The C-Mg pair (C$_{O}$–Mg$_{Hf}$) in monoclinic hafnium(IV) oxide in P2$_1$/c (charge -1, spin 1/2, on the O site with 3 Hf at a mean 2.08 Å, about C1 symmetry, nucleus: Hf with 6 O at 2.08 to 2.31 Å and 1 C at 2.21 Å, 2.21 Å from the atom with the most spin) was studied in DD-PBE0 on HSE06 geometries (remark: this charge is never the stable one; the isotropic part lacks core polarization), where its Hf-177 isotropic HFCC equals 18.9 MHz and its ¹⁷⁷Hf anisotropic hyperfine parameter b (A∥ = a + 2b) equals 1.89 MHz.